Computed values

MgCp2 adsorbed on bare cubic TaN(100), distorted (coverage 0.65 per nm², intact) was studied in vdW-DF2 (remark: partly dissociated, with a bond stretched by over 18%; the thin slab distorts; the surface is metastable, as it has a lower form), where its shortest bond from adsorbate Mg to surface N equals 2.09 Å.